First-principles data

AlS3Si (space group R-3) by DD-r2SCANH → lowest direct band-to-band transition energy minus band gap in DD-r2SCANH 0.17 eV
CuF4K2Li (space group P4/mmm) by DD-r2SCANH with spin-orbit coupling → lowest direct band-to-band transition energy minus band gap in DD-r2SCANH 0.70 eV
Cu3O4V (space group I-42m) by DD-r2SCANH with spin-orbit coupling → lowest direct band-to-band transition energy minus band gap in DD-r2SCANH 0.16 eV
Br2FRb (space group P63/mmc) by DD-r2SCANH with spin-orbit coupling → lowest direct band-to-band transition energy minus band gap in DD-r2SCANH 0.00 eV